First-principles data

Calculations on SiHCl3 adsorbed on Ru/Si-terminated CsCl-type RuSi(110) precovered with 6.2 CO per nm² (0.97 nm² surface supercell) with optB88-vdW//rev-vdW-DF2 (remark: the same calculation in rev-vdW-DF2 missed its lab check on clean surfaces) yield an adsorption energy E$_{ads}$ (negative = bound) of -0.64 eV.
With r²SCAN+rVV10//rev-vdW-DF2, we obtain for adsorbed AlH(CH$_3$)$_2$ on a NiAl(110) surface terminated by aluminum and nickel and already carrying 2.4 acetylacetonate ligands per square nanometer (1.64 nm² cell, acac: acetylacetonate) (remark: the same calculation in rev-vdW-DF2 missed its lab check on clean surfaces; an adsorbed state may be short-lived) an adsorption energy E$_{ads}$ (negative = bound) of -1.88 eV.
With rev-vdW-DF2//r²SCAN+rVV10, we obtain for acetic acid adsorbed on α-cristobalite SiO2(101) with 4.9 Cl per nm² (molecular adsorption, coverage 0.61 nm⁻²) (remark: not checked against measurements) an adsorption energy (negative if bound) of -0.35 eV.
With r²SCAN+rVV10//rev-vdW-DF2, we obtain for Ir(acac)(CO)2 adsorbed on Ir(211) precovered with 7.7 NH per nm² (1.82 nm² cell, acac: acetylacetonate) (remark: the same calculation in rev-vdW-DF2 missed its lab check on clean surfaces; it may split as it lands) an adsorption energy E$_{ads}$ (negative = bound) of -2.88 eV and a change in E$_{ads}$ with respect to the pristine surface (positive = less strongly bound) of 2.22 eV.
Calculations on hexafluorobutadiene adsorbed on Si(111), with one Cl on each top Si atom (coverage 0.87 per nm², intact) with RPBE-D3//r²SCAN+rVV10 (remark: not checked against measurements) yield an adsorption energy (negative if bound) of -0.21 eV.
Calculations on atomic Cl adsorbed on Si-terminated MnP-type RhSi(011) (axes b < a < c) precovered with 7.6 Cl per nm² (1.58 nm² surface supercell) with RPBE//rev-vdW-DF2 (remark: the same calculation in rev-vdW-DF2 missed its lab check on clean surfaces) yield an adsorption energy E$_{ads}$ (negative = bound) of -1.70 eV and a change in E$_{ads}$ with respect to the pristine surface (positive = less strongly bound) of 1.60 eV.
Calculations on ruthenocene on clean Ru(10$\bar{1}$0) (molecular adsorption, coverage 1.09 nm⁻²) with vdW-DF2 (remark: the same calculation in r2SCAN+rVV10 missed its lab check; at best metastable, as a reacted form is lower in r2SCAN+rVV10) yield an adsorption energy (negative if bound) of -0.68 eV.
With optB88-vdW//rev-vdW-DF2, we obtain for Rh(acac)(CO)2 adsorbed on Rh(211) precovered with 5.6 CH3 per nm² (1.78 nm² cell, acac: acetylacetonate) (remark: the same calculation in rev-vdW-DF2 missed its lab check on clean surfaces) an adsorption energy E$_{ads}$ (negative = bound) of -2.33 eV.
Calculations on GaMe3 adsorbed on GaN(10-10), with one F on each top Ga and one H on each top N (molecular adsorption, coverage 1.01 nm⁻²) with RPBE-D3//r²SCAN+rVV10 (remark: not checked against measurements; at best metastable, as a reacted form is lower in r2SCAN+rVV10) yield an adsorption energy (negative if bound) of -0.63 eV.
With RPBE//rev-vdW-DF2, we obtain for TiCl3 adsorbed on Si/Ti-terminated Ti5Si3(0001) (remark: the same calculation in rev-vdW-DF2 missed its lab check; the program warned about an electronic state) an adsorption energy E$_{ads}$ (negative = bound) of -2.93 eV and a formation energy relative to Ti(s), HCl(g) and H$_2$(g) of -5.76 eV.
Calculations on HNMe2 adsorbed on Ge(111), with one Cl on each top Ge atom (molecular adsorption, coverage 0.80 nm⁻²) with rev-vdW-DF2//r²SCAN+rVV10 (remark: not checked against measurements; the gap nearly closes, so it's sensitive to the cell and method) yield an adsorption energy (negative if bound) of -0.23 eV.
With RPBE//rev-vdW-DF2, we obtain for CuI adsorbed on the Cu-precovered Al-terminated θ-CuAl$_2$(001) surface (21.9 Cu atoms/nm²) (1.46 nm² surface supercell) (remark: the same calculation in rev-vdW-DF2 missed its lab check on clean surfaces; the surface itself rearranges; the layer rearranges into a lower form than its reference; an adsorbed state may be short-lived; it may split as it lands; the layer has a lower arrangement that the search missed; the layer is metastable) an adsorption energy E$_{ads}$ (negative = bound) of -2.41 eV.
With r²SCAN+rVV10//rev-vdW-DF2, we obtain for MoO$_2$I$_2$ on NH-precovered Mo(110) (10.7 NH/nm²) (1.12 nm² surface supercell) (remark: the same calculation in rev-vdW-DF2 missed its lab check on clean surfaces; the layer rearranges into a higher form than its reference, and a lower one may exist) an adsorption energy E$_{ads}$ (negative = bound) of -3.50 eV.
Calculations on Ni(iPr-amd)2 adsorbed on Ni/Si-terminated NiSi(111) precovered with 2.6 H per nm² (1.54 nm² cell, iPr-amd: N,N'-diisopropylacetamidinate) with RPBE//rev-vdW-DF2 (remark: the same calculation in rev-vdW-DF2 missed its lab check on clean surfaces; the layer rearranges into a higher form than its reference, and a lower one may exist) yield an adsorption energy E$_{ads}$ (negative = bound) of -0.01 eV.
With RPBE//rev-vdW-DF2, we obtain for atomic F on PtSi(011) (axes b < a < c, Si-terminated) already carrying 5.7 F per square nanometre (1.58 nm² surface supercell) (remark: the same calculation in rev-vdW-DF2 missed its lab check on clean surfaces; the surface itself rearranges; the layer rearranges into a lower form than its reference) an adsorption energy E$_{ads}$ (negative = bound) of -4.17 eV and a change in E$_{ads}$ with respect to the pristine surface (positive = less strongly bound) of 1.13 eV.
With r²SCAN+rVV10, we obtain for adsorbed N$_2$H$_4$ on a bare monoclinic HfO$_2$ (001) surface (molecular adsorption, coverage 0.95 nm⁻²) (remark: the surface is metastable, as it has a lower form) an adsorption energy (negative if bound) of -2.13 eV.
Calculations on Ti(CH3CH(CH3)O)4 adsorbed on Si-terminated C54-TiSi2(111) precovered with 2.8 CH3CH(CH3)O per nm² (1.82 nm² surface supercell) with r²SCAN+rVV10//rev-vdW-DF2 (remark: the same calculation in rev-vdW-DF2 missed its lab check on clean surfaces; the surface itself rearranges; the search may have missed a lower arrangement of the layer) yield an adsorption energy E$_{ads}$ (negative = bound) of -1.05 eV.
Calculations on adsorbed H$_2$O on RhAl(110) (mixed Al/Rh termination, AlCl precoverage 3.0 nm⁻²) (1.01 nm² surface supercell) with rev-vdW-DF2 (remark: this method missed its lab check on clean surfaces; the search may have missed a lower arrangement of the layer) yield an adsorption energy E$_{ads}$ (negative = bound) of -0.69 eV and a change in E$_{ads}$ with respect to the pristine surface (positive = less strongly bound) of -0.16 eV.
With RPBE, we obtain for CO on an otherwise clean Nb(110) surface (molecular adsorption, coverage 0.81 nm⁻²) (remark: the same calculation in r2SCAN+rVV10 missed its lab check) an adsorption energy (negative if bound) of -2.08 eV.
Calculations on CH$_3$ adsorbed on Al/Sc-terminated Al$_3$Sc(111) precovered with 2.5 Me-amd per nm² (2.03 nm² cell, Me-amd: N,N'-dimethylacetamidinate) with r²SCAN+rVV10//rev-vdW-DF2 (remark: the same calculation in rev-vdW-DF2 missed its lab check on clean surfaces) yield an adsorption energy E$_{ads}$ (negative = bound) of -1.84 eV.
Calculations on C2H6 adsorbed on bare rutile SnO2(110) (coverage 0.78 per nm², intact) with RPBE-D3//r²SCAN+rVV10 (remark: depends on the slab's thickness) yield an adsorption energy (negative if bound) of -0.35 eV.
With RPBE//rev-vdW-DF2, we obtain for SiH$_3$OCH$_3$/HfSi(210) (Si termination, lattice parameters b < c < a) (remark: the same calculation in rev-vdW-DF2 missed its lab check) an adsorption energy E$_{ads}$ (negative = bound) of -0.74 eV and an E$_{form}$ using CH$_4$, H$_2$O, SiH$_4$ and H$_2$ gases as references of 0.04 eV.
With rev-vdW-DF2, we obtain for CH$_3$I on the Si-terminated (110) surface of Mo$_5$Si$_3$ (remark: this method missed its lab check) an adsorption energy E$_{ads}$ (negative = bound) of -0.91 eV and a formation energy referenced to gas-phase CH$_4$, HI and H$_2$ of -0.25 eV.
Calculations on WF6 adsorbed on bare GaSb(110) (coverage 0.63 per nm², intact) with r²SCAN+rVV10 (remark: this method missed its lab check; the gap nearly closes, so it's sensitive to the cell and method) yield an adsorption energy (negative if bound) of -0.45 eV.